DFT results

Calculations on MnNi3Sn8 (P422) with DFT (r2SCAN) yield a magnetic moment per atom of 0.29 μB/atom.